Compound, Space group, System, Method, Remark, Result
HfAlS, P4/nmm, -, HSE06, -, density of states within about 0.2 eV of the Fermi energy 0.197 states/eV per atom
cubic ZnCuNiZr, F-43m, on the lattice of TiNiCuZn, r²SCAN, -, density of states within about 0.2 eV of the Fermi energy 0.703 states/eV per atom; ⟨v_F⟩ 3.577 10⁵ m/s; largest on-site spin moment 0.000 μ_B; polarization-averaged intraband plasma energy 4.496 eV; directionally averaged resistivity–mean free path product 9.757 10⁻¹⁶ Ω m²
hexagonal Zn3SiAl, P63mc, on the lattice of Zn3GaAl, r²SCAN, "doubtful: the k-mesh, or the interpolation on it, may be too coarse", density of states within about 0.2 eV of the Fermi energy 0.265 states/eV per atom
tetragonal Ru3Ta2Ti, P4/mmm, -, HSEsol, -, density of states within about 0.2 eV of the Fermi energy 0.772 states/eV per atom
CuAu2In, P4/mmm, -, PBEsol+SOC, -, density of states within about 0.2 eV of the Fermi energy 0.294 states/eV per atom
trigonal MoNbSe3Te, P3m1, "-3% biaxial strain in the (0001) plane, other dimensions held", LDA, -, density of states within about 0.2 eV of the Fermi energy 0.532 states/eV per atom
L12 Ni3Cr, -, -1% uniaxial strain along [001], PBEsol, -, "density of states within about 0.2 eV of the Fermi energy 1.106 states/eV per atom; ⟨v_F⟩ 2.099 10⁵ m/s; near-E_F spin polarization 79.64 %; largest on-site spin moment 2.007 μ_B; strain energy per atom 0.687 meV/atom; uniaxial stress (+ tensile, − compressive) -2.056 GPa"
rhombohedral Ag4EuSb2, R-3m, -, r²SCAN, -, density of states within about 0.2 eV of the Fermi energy 0.394 states/eV per atom; near-E_F spin polarization 65.24 %; largest on-site spin moment 6.911 μ_B
orthorhombic SnTe, Pnma, at 3 GPa, r2SCAN+rVV10, -, density of states within about 0.2 eV of the Fermi energy 0.038 states/eV per atom
tetragonal PdCo3Fe2, P4mm, -, GAM, -, density of states within about 0.2 eV of the Fermi energy 0.908 states/eV per atom; near-E_F spin polarization -70.89 %; largest on-site spin moment 3.088 μ_B
tetragonal Ru3TaSi2, P4/mmm, -, WC, -, density of states within about 0.2 eV of the Fermi energy 0.557 states/eV per atom
cubic AlZnSc2, Fm-3m, -, r²SCAN, -, density of states within about 0.2 eV of the Fermi energy 0.570 states/eV per atom; ⟨v_F⟩ 3.800 10⁵ m/s; polarization-averaged intraband plasma energy 3.582 eV; directionally averaged resistivity–mean free path product 16.29 10⁻¹⁶ Ω m²